DFT results

Q: What does r2SCAN give for the 4H polytype of SiC containing 10^17.8 Al dopant atoms/cm³ after growth at 1550 °C in a 10^−1 bar hydrogen ambient with anion share 1 (remark: hydrogen from H2 or its compound with the anion, whichever gives it the lower chemical potential)?
A: The log10 of the hole concentration in cm⁻³ is 17.31, the log10 dopant solubility [cm^-3] is 20.00 and the solute supersaturation Δμ is -1.41 eV.